{"formula": "HfSeTe", "case": "sheet", "xc": "DFT-LDA", "density of states within about 0.4 eV of the Fermi energy [states/eV per atom]": 0.222}
{"formula": "β-tungsten disilicide", "case": "neutral silicon vacancy defect, 27 atoms per supercell", "xc": "DFT (PBE)", "average nearest-neighbor outward relaxation at the defect site [Å]": -0.041, "maximum displacement of a host atom from its unrelaxed position [Å]": 0.193}